First-principles data

At the ωB97M-V//ωB97X-D3(BJ) level, the gas-phase insertion MoH2Cp2 + SiF2 → MoH(SiHF2)Cp2 (remark: this method missed its lab check on transition metals' reaction enthalpies) shows a H(products) − H(reactants) at 298 K of -188.9 kJ mol⁻¹, a free enthalpy of reaction Δ_rG at 100 °C and 1 bar of -124.7 kJ mol⁻¹, a free enthalpy of reaction Δ_rG at 200 °C and 1 bar of -107.0 kJ mol⁻¹, a free enthalpy of reaction Δ_rG at 300 °C and 1 bar of -89.4 kJ mol⁻¹ and a free enthalpy of reaction Δ_rG at 400 °C and 1 bar of -71.9 kJ mol⁻¹.